Simulation summary

According to RPBE, Fe6TeSe5 [R3] (at 4 GPa) has a net spin moment of 0.00 μB/atom.
At the DFT-HSE06 level, Sr₂CrPbO₆ [#225] shows a net spin moment of 0.20 μB/atom.
According to DFT-PBEsol, Hf₄CN₂ [#139] has a lattice parameter a of 4.516 Å, a unit cell dimension c of 9.177 Å, a mass per unit volume of 13.38 g/cm³ and an average nearest-neighbor distance of 2.231 Å.
According to WC, orthorhombic NiSi [#62] has a mean density of states in a window of roughly ±0.2 eV centred on E_F of 0.255 states/eV per atom.
According to PET-OMat-S (machine-learned potential), Hf₂Ti₂CrN₅ [#107] has a formation energy per atom of -1.51 eV atom⁻¹.
According to DFT-r2SCAN, Mg₃SnSe₂Te₂ [#47] (+2.25% uniaxial strain along [001], other dimensions held) has an average nearest-neighbor distance of 2.899 Å, a smallest first-neighbour distance of magnesium of 2.830 Å and a maximum distance from Mg to its first-shell neighbors of 2.996 Å.
According to AM05, HfC [#225] (on the lattice of TiC) has a mean density of states in a window of roughly ±0.2 eV centred on E_F of 0.122 states/eV per atom.
According to PBE+U, Rb₃GdCl₆ [#225] has a formation energy per atom of -2.47 eV atom⁻¹.
According to WC, CuInSn [#107] (at 1 GPa) (remark: doubtful) has a mean density of states in a window of roughly ±0.2 eV centred on E_F of 0.490 states/eV per atom and an average v_F of 9.360 10⁵ m/s.
According to DFT-PBEsol, TiRuO₃ [#161] (at 5 GPa) has a hole effective mass (harmonic mean over directions) of 0.523 mₑ.
According to HSE06@PBE, Cs3LuI3Br3 [R3m] (at 1 GPa) has a calculated energy gap of 4.77 eV.
At the DFT-r2SCAN level, Zr₃Si₃N₈ [#5] (at 8 GPa) shows an atomic volume of 11.4 Å³ per atom.